| compound | space group | theory | remark | relative change in magnetic moment per unit volumetric strain, (dM/M)/(dV/V) | bulk modulus of elasticity [GPa] |
|---|---|---|---|---|---|
| monoclinic Ti$_{2}$CoPt | P2/m, monoclinic | r2SCAN | - | 2.91 | 169 |
| orthorhombic PrCoGa | Pnma, orthorhombic | r2SCAN | 4f moments left out | 1.16 | 69.1 |
| trigonal SrMgCo$_{2}$Ge$_{2}$ | P$\bar{3}$m1, trigonal | r2SCAN | - | 1.66 | 68.2 |
| orthorhombic Sc$_{2}$CoP | Amm2, orthorhombic | r2SCAN | - | 1.86 | 105 |